First-principles data

Calculations on gaseous Ge(CH2SiMe3)Cl3 (name: trichloro(trimethylsilylmethyl)germane) with ωB97M-V without VV10//ωB97X-D3(BJ) yield a dipole moment of 3.33 D.